Q: What does r²SCAN give for an O atom (bonded to 1 In, 1 Ga and 1 Zn; 3.91 Å from the defect) (the lower in coupling of 2 such) at an O vacancy (charge +2; the missing O was bonded to 2 In and 1 Zn; nearest metals In at 2.2 Å, Zn at 2.5 Å, Ga at 2.9 Å, In at 3.4 Å and Zn at 3.5 Å) in amorphous InGaZnO₄ quenched at 3 K/ps (remark: such values missed their lab check; a learned potential made the glass)?
A: The ¹⁷O quadrupolar coupling constant C_Q is 4.81 MHz and the electric field gradient asymmetry parameter is 0.35.